| compound | space group | measured | functional | E_form [eV atom⁻¹] |
|---|---|---|---|---|
| delafossite CuFeO2 | R-3m, No. 166 | formation enthalpy -127.3 kcal/mol (single crystal, 298 K) | r²SCAN+U | -1.26 |
| Cu1 Rh2 Zr1 | P4/mmm, No. 123 | - | DFT-r2SCAN | -0.65 |